Computed values

crystal  system  functional  remark  result
S_O substitutional defect at the 180° DW on (21-30) in wz-ZnO  IDB* with kinks 2.5 u.c. apart, migration step = shift of the existing kinks, q = 0, A_wall = 89 Å² per defect  PBEsol on r²SCAN+rVV10 geometries  not checked against measurements  binding energy to the wall (positive if they attract) 0.013 eV; size of its energy difference between the two domains 0.001 eV
vacancy on the O sublattice at the 180° ferroelectric domain wall on (010) in polar orthorhombic (Pca2₁) HfO2  with the tetragonal pattern reversed and the polar layers in register, which is locally Pbca, at +1% biaxial strain across the polar axis, charge 0, defect at (0.25, 0.25, 0.25) of the non-polar parent's cell, 4-fold O site, one defect per 53 Å² of wall  HSE06 on r²SCAN+rVV10 geometries  not checked against measurements  binding energy to the wall (positive if they attract) 0.007 eV; size of its energy difference between the two domains 0.000 eV
a vacancy of N at the 180° domain wall on (11-20) in wurtzite AlN  the armchair inversion boundary, charge +3, one defect per 107 Å² of wall  LDA on r²SCAN+rVV10 geometries  not checked against measurements; uncorrected for its images' field, which can attract the wall  binding energy to the wall (positive if they attract) 0.326 eV; size of its energy difference between the two domains 0.000 eV
Lu_Al substitutional defect at the 180° DW on (21-30) in wz-AlN  IDB* with kinks 2.5 u.c. apart, migration step = shift of the existing kinks, q = 0, A_wall = 82 Å² per defect  LDA on r²SCAN+rVV10 geometries  not checked against measurements  binding energy to the wall (positive if they attract) 0.047 eV; size of its energy difference between the two domains 0.000 eV
a proton bound to O at the 180° domain wall on (21-30) in wurtzite ZnO  an IDB* with a kink every 2½ cells, whose step moves those kinks, charge +1, one defect per 89 Å² of wall  LDA on r²SCAN+rVV10 geometries  not checked against measurements; the defect partly reverses its neighbours; uncorrected for its images' field, which can attract the wall  binding energy to the wall (positive if they attract) 0.390 eV; size of its energy difference between the two domains 0.000 eV
Bi in place of Pb at the head-to-tail 90° domain wall on (101) in tetragonal PbTiO3  charge +1, defect at (0, 0, 0) of the non-polar parent's cell, one defect per 89 Å² of wall  HSE06 on r²SCAN+rVV10 geometries  not checked against measurements; the periodic cell distorts the wall's potential step; uncorrected for its images' field, which can attract the wall  binding energy to the wall (positive if they attract) 0.093 eV; size of its energy difference between the two domains 0.002 eV
Al_Hf–V_O complex at the 180° (100) domain wall in orthorhombic Pca2_1 Hf0.5Zr0.5O2  tetragonal mode reversed, polar layers unshifted, cations ordered in alternating (001) planes, net defect charge +1, positions (0, 0, 0) and (0.25, -0.25, -0.25) in the non-polar parent unit cell, O site with CN = 3, 51 Å² of wall per defect pair  r²SCAN on r²SCAN+rVV10 geometries  not checked against measurements; the defect partly reverses its neighbours; the defect changes its form as the wall passes; a layer can be half reversed, so the wall's places are only nominal; the wall slides freely from some places; the wall is held partway through a step, so it depends on the defects' spacing; uncorrected for its images' field, which can attract the wall  binding energy to the wall (positive if they attract) 1.215 eV
Y_Hf–V_O complex at the 180° (100) domain wall in orthorhombic Pca2_1 HfO2  tetragonal mode preserved across the wall, polar layers in registry, q = +1, defect pair at (0, 0, 0) and (0.25, -0.25, 0.25) in the nonpolar parent cell, 3-fold coordinated O site, one pair per 51 Å² of wall  LDA on r²SCAN+rVV10 geometries  not checked against measurements; the defect changes its form as the wall passes; a layer can be half reversed, so the wall's places are only nominal; the wall slides freely from some places; the fixed cell favours places midway through a step; the wall is held partway through a step, so it depends on the defects' spacing; uncorrected for its images' field, which can attract the wall  binding energy to the wall (positive if they attract) 0.478 eV
La_Zn substitutional defect at the 180° DW on (21-30) in wz-ZnO  IDB* with kinks 2.5 u.c. apart, migration step = shift of the existing kinks, q = +1, A_wall = 89 Å² per defect  HSE06 on r²SCAN+rVV10 geometries  not checked against measurements; uncorrected for its images' field, which can attract the wall  binding energy to the wall (positive if they attract) 0.070 eV; size of its energy difference between the two domains 0.001 eV
Ta_Ga substitutional defect at the 180° DW on (21-30) in wz-GaN  IDB* with kinks 2.5 u.c. apart, migration step = shift of the existing kinks, q = +2, A_wall = 87 Å² per defect  PBEsol on r²SCAN+rVV10 geometries  not checked against measurements; uncorrected for its images' field, which can attract the wall  binding energy to the wall (positive if they attract) 0.199 eV; size of its energy difference between the two domains 0.000 eV
Si_Zn substitutional defect at the 180° DW on (21-30) in wz-ZnO  IDB* with kinks 2.5 u.c. apart, migration step = shift of the existing kinks, q = +2, A_wall = 89 Å² per defect  PBEsol on r²SCAN+rVV10 geometries  not checked against measurements; uncorrected for its images' field, which can attract the wall  binding energy to the wall (positive if they attract) 0.186 eV; size of its energy difference between the two domains 0.001 eV
substitutional N_O defect at the (010) 180° domain wall of Pca2_1 HfO2  with the tetragonal pattern kept and the polar layers in register, at -1% biaxial strain across the polar axis, charge -1, defect at (0.25, 0.25, 0.25) of the non-polar parent's cell, 4-fold O site, one defect per 53 Å² of wall  PBEsol on r²SCAN+rVV10 geometries  not checked against measurements; uncorrected for its images' field, which can attract the wall  binding energy to the wall (positive if they attract) 0.005 eV; size of its energy difference between the two domains 0.001 eV
Ga_Zn substitutional defect at the 180° DW on (21-30) in wz-ZnO  IDB* with kinks 2.5 u.c. apart, migration step = shift of the existing kinks, q = +1, A_wall = 89 Å² per defect  PBEsol on r²SCAN+rVV10 geometries  not checked against measurements; uncorrected for its images' field, which can attract the wall  binding energy to the wall (positive if they attract) 0.081 eV; size of its energy difference between the two domains 0.001 eV
Sc in place of Al paired with a vacancy of N at the 180° domain wall on (10-10) in wurtzite AlN  the zigzag inversion boundary IDB*, charge +1, defect at (0.333, 0.667, 0) and (0.333, 0.667, 0.5) of the non-polar parent's cell, one defect per 93 Å² of wall  PBEsol on r²SCAN+rVV10 geometries  not checked against measurements; uncorrected for its images' field, which can attract the wall  binding energy to the wall (positive if they attract) 0.232 eV; size of its energy difference between the two domains 0.183 eV
proton attached to N at the 180° (11-20) domain boundary in wurtzite-type AlN  armchair polarity inversion boundary, +1 charge state, one defect for every 107 Å² of boundary  PBEsol on r²SCAN+rVV10 geometries  not checked against measurements; the defect partly reverses its neighbours; uncorrected for its images' field, which can attract the wall  binding energy to the wall (positive if they attract) 0.464 eV; size of its energy difference between the two domains 0.000 eV
Hf in place of Al at the 180° domain wall on (10-10) in wurtzite AlN  the zigzag inversion boundary IDB*, at -2% biaxial strain across the polar axis, charge +1, one defect per 92 Å² of wall  HSE06 on r²SCAN+rVV10 geometries  not checked against measurements; uncorrected for its images' field, which can attract the wall  binding energy to the wall (positive if they attract) 0.020 eV; size of its energy difference between the two domains 0.000 eV
Yb_Al substitutional defect at the 180° DW on (10-10) in wz-AlN  zigzag inversion domain boundary (IDB*), charge state q = 0, one defect per 185 Å² of wall  r²SCAN on r²SCAN+rVV10 geometries  not checked against measurements  binding energy to the wall (positive if they attract) 0.051 eV; size of its energy difference between the two domains 0.000 eV
interstitial O at the 180° domain wall on (010) in polar orthorhombic (Pca21) Hf0.5Zr0.5O2  tetragonal pattern unchanged across the wall, polar layers unshifted, cations ordered in alternating planes ⊥ c, charge q = -2, defect position (0, 0, 0.5) in nonpolar parent-cell coordinates, wall area 53 Å²/defect  r²SCAN on r²SCAN+rVV10 geometries  not checked against measurements; the defect partly reverses its neighbours; the defect changes its form as the wall passes; a layer can be half reversed, so the wall's places are only nominal; the extra O can hold its layer partly reversed; the wall slides freely from some places; the wall is held partway through a step, so it depends on the defects' spacing; uncorrected for its images' field, which can attract the wall  binding energy to the wall (positive if they attract) 0.141 eV
Sc in place of Hf at the 180° domain wall on (010) in polar orthorhombic (Pca21) Hf0.5Zr0.5O2  with the tetragonal pattern kept and the polar layers in register, cations ordered in planes that alternate along c, charge -1, defect at (0, 0, 0) of the non-polar parent's cell, one defect per 53 Å² of wall  r²SCAN on r²SCAN+rVV10 geometries  not checked against measurements; uncorrected for its images' field, which can attract the wall  binding energy to the wall (positive if they attract) 0.000 eV; size of its energy difference between the two domains 0.001 eV
Cd in place of Al at the 180° domain wall on (10-10) in wurtzite AlN  the zigzag inversion boundary IDB*, charge -1, one defect per 93 Å² of wall  r²SCAN+rVV10  not checked against measurements; uncorrected for its images' field, which can attract the wall  binding energy to the wall (positive if they attract) 0.049 eV; size of its energy difference between the two domains 0.000 eV
Sc substituting for Al paired with O substituting for N at the 180° domain wall on (10-10) in wurtzite AlN  zigzag IDB*, q = +1, defect sites (0.333, 0.667, 0) and (0.333, 0.667, 0.5) in the nonpolar parent cell, 1 defect per 93 Å²  PBEsol on r²SCAN+rVV10 geometries  not checked against measurements; uncorrected for its images' field, which can attract the wall  binding energy to the wall (positive if they attract) 0.139 eV; size of its energy difference between the two domains 0.257 eV
Ta-site Nb at the (11-20) 180° domain boundary in R3c LiTaO3  Y-wall, charge state 0, defect site (0, 0, 0) in rhombohedral coordinates of the non-polar reference structure, 81 Å² wall area per defect  LDA on r²SCAN+rVV10 geometries  not checked against measurements  binding energy to the wall (positive if they attract) -0.006 eV; size of its energy difference between the two domains 0.000 eV
substitutional Y_Hf defect at the (100) 180° domain wall of Pca2_1 Hf0.5Zr0.5O2  tetragonal pattern unchanged across the wall, polar layers unshifted, cations ordered in alternating planes ⊥ c, charge q = -1, defect position (0, 0, 0) in nonpolar parent-cell coordinates, wall area 51 Å²/defect  HSE06 on r²SCAN+rVV10 geometries  not checked against measurements; the two domains differ here, though by symmetry they shouldn't; the fixed cell favours places midway through a step; uncorrected for its images' field, which can attract the wall  binding energy to the wall (positive if they attract) -0.026 eV
Y in place of Al at the 180° domain wall on (10-10) in wurtzite AlN  the zigzag inversion boundary IDB*, at +2% biaxial strain across the polar axis, charge 0, one defect per 93 Å² of wall  LDA on r²SCAN+rVV10 geometries  not checked against measurements  binding energy to the wall (positive if they attract) 0.164 eV; size of its energy difference between the two domains 0.000 eV
B in place of Hf at the 180° domain wall on (010) in polar orthorhombic (Pca21) Hf0.5Zr0.5O2  with the tetragonal pattern reversed and the polar layers in register, which is locally Pbca, cations ordered in planes that alternate along c, charge -1, defect at (0, 0, 0) of the non-polar parent's cell, one defect per 53 Å² of wall  r²SCAN+rVV10  not checked against measurements; uncorrected for its images' field, which can attract the wall  binding energy to the wall (positive if they attract) 0.364 eV; size of its energy difference between the two domains 0.001 eV
substitutional Y_Zr defect at the (010) 180° domain wall of Pca2_1 ZrO2  tetragonal motif maintained across the boundary, polar layers not offset, defect with charge -1 at (0, 0, 0) in the paraelectric parent cell, 54 Å² of boundary per defect  PBEsol on r²SCAN+rVV10 geometries  not checked against measurements; uncorrected for its images' field, which can attract the wall  binding energy to the wall (positive if they attract) 0.158 eV; size of its energy difference between the two domains 0.000 eV
La_Hf–V_O at the head-to-tail 90° (011) DW in o-HfO2 (Pca21)  a twin that exchanges b and c, by the operation (a,c,b), charge +1, defect at (0, 0, 0) and (0.25, -0.25, -0.25) of the non-polar parent's cell, 3-fold O site, one defect per 74 Å² of wall  HSE06 on r²SCAN+rVV10 geometries  not checked against measurements; the periodic cell distorts the wall's potential step; the wall slides freely from some places; uncorrected for its images' field, which can attract the wall  binding energy to the wall (positive if they attract) 0.635 eV
Si substituting for Al paired with C substituting for N at the 180° domain wall on (10-10) in wurtzite AlN  zigzag IDB*, q = 0, defect sites (0.333, 0.667, 0) and (-0.333, 0.333, 0) in the nonpolar parent cell, 1 defect per 93 Å²  r²SCAN on r²SCAN+rVV10 geometries  not checked against measurements  binding energy to the wall (positive if they attract) 0.054 eV; size of its energy difference between the two domains 0.000 eV
Hf replacing Ti at the 180° (100) DW in tetragonal-phase BaTiO3  biaxially clamped to SrTiO3 along a and b, defect charge state 0, located at (0.5, 0.5, 0.5) of the paraelectric parent cell, periodic wall area 65 Å² per defect  PBEsol on r²SCAN+rVV10 geometries  not checked against measurements  binding energy to the wall (positive if they attract) 0.025 eV; size of its energy difference between the two domains 0.000 eV
O vacancy at the 180° domain wall on (100) in tetragonal BaTiO3  biaxially clamped to SrTiO3 along a and b, defect charge state +2, located at (0.5, 0.5, 0) of the paraelectric parent cell, periodic wall area 65 Å² per defect  r²SCAN on r²SCAN+rVV10 geometries  not checked against measurements; the defect partly reverses its neighbours; uncorrected for its images' field, which can attract the wall  binding energy to the wall (positive if they attract) 0.033 eV; size of its energy difference between the two domains 0.001 eV
a proton bound to O at the 180° domain wall on (010) in polar orthorhombic (Pca21) HfO2  with the tetragonal pattern reversed and the polar layers in register, which is locally Pbca, charge +1, defect at (0.25, 0.75, 0.25) of the non-polar parent's cell, 3-fold O site, one defect per 53 Å² of wall  r²SCAN on r²SCAN+rVV10 geometries  not checked against measurements; uncorrected for its images' field, which can attract the wall  binding energy to the wall (positive if they attract) 0.015 eV; size of its energy difference between the two domains 0.000 eV
Al in place of Zn at the 180° domain wall on (10-10) in wurtzite ZnO  the zigzag inversion boundary IDB*, charge +1, one defect per 101 Å² of wall  HSE06 on r²SCAN+rVV10 geometries  not checked against measurements; uncorrected for its images' field, which can attract the wall  binding energy to the wall (positive if they attract) 0.117 eV; size of its energy difference between the two domains 0.001 eV